DFT results

Formula	Space group	Case	Method	Remark	Defect formation energy at mid-gap [eV]
Ag2HgSiS4	Pmn21	P on Si's site, in the growth that favours it most	r²SCAN with HSE06 band edges	-	0.26
Ba1 O8 P2 Zr1	P-3m1	O vacancy (VO), site 2d at 1/3 2/3 0.05, in the growth that favours it most	r²SCAN with HSE06 band edges	further charges may be stable; The perfect crystal gains by a distortion that a defect or a carrier set off in another calculation, so it is probably unstable at 0 K, and these numbers are for the undistorted form	0.91
bismuth tantalum oxide (Bi7Ta3O18)	P1	F atom occupying an O lattice site (FO), site 1a at 0.32 0.47 0.93, in the growth that favours it most	r²SCAN with HSE06 band edges	-	-0.12
stannite CuZn2InS4	I-42m	Mg atom occupying a Cu lattice site (MgCu), in the growth that favours it most	r²SCAN with HSE06 band edges	-	0.22
ZnSc2O4 spinel	-	Dy atom occupying a Sc lattice site (DySc), in the growth that favours it most	r²SCAN with HSE06 band edges	-	0.85
Al2 C1 S1	P-4m2	C-on-Al antisite (CAl), in the growth that favours it most	r²SCAN with HSE06 band edges	-	2.72
iodyl disulfate	P21/c	N atom occupying an O lattice site (NO), site 4e at 0.25 0.22 0.81, in equilibrium with the phases into which the crystal would decompose	r²SCAN+rVV10 with HSE06 band edges	-	4.53
strontium indium rhodium oxide (Sr3InRhO6)	R-3c	Sn atom occupying an In lattice site (SnIn), in the growth that favours it most	r²SCAN with HSE06 band edges	-	0.47
Ge1 O6 Se2	Pa-3	interstitial H (H_i), in the growth that favours it most	r²SCAN with HSE06 band edges	-	0.82
Zn3BeSe4	P-43m	Zn vacancy, in the growth that favours it most	r²SCAN with HSE06 band edges	further charges may be stable	0.61
ordered Sr0.5Ca0.5Se	P4/nmm	interstitial H (H_i), in the growth that favours it most	r²SCAN+rVV10 with HSE06 band edges	-	2.01
rubidium terbium yttrium oxide (Rb2TbYO4)	P-3m1	Y-on-Tb antisite (YTb), in the growth that favours it most	r²SCAN with HSE06 band edges	-	-0.04
perovskite strontium hafnium sulfide	Pnma	Al atom occupying a Hf lattice site (AlHf), in the growth that favours it most	r²SCAN with HSE06 band edges	further charges may be stable	1.04
β-Ge3N4	P63/m	Ce on Ge's site, in equilibrium with the phases into which the crystal would decompose	r²SCAN with HSE06 band edges	-	2.65
monoclinic bismuth sesquioxide	-	C atom occupying an O lattice site (CO), site 4e at 0.28 0.2 0.21, in the growth that favours it most	r²SCAN with HSE06 band edges	further charges may be stable	4.97
inverse spinel magnesium orthostannate	Imma	Mg self-interstitial (Mg_i), in the growth that favours it most	r²SCAN with HSE06 band edges	further charges may be stable	1.18